{"formula": "Y2Pt2O7", "sg": "No. 227", "case": "p-type transport", "xc": "HSE06+SOC", "remark": "The holes are so heavy that they may hop rather than move in bands, which the calculation assumes", "maximum PF/τ at 300 K [×10¹⁰ W/(m K² s)]": 13, "maximum PF/τ at 600 K [×10¹⁰ W/(m K² s)]": 18, "maximum PF/τ at 900 K [×10¹⁰ W/(m K² s)]": 20}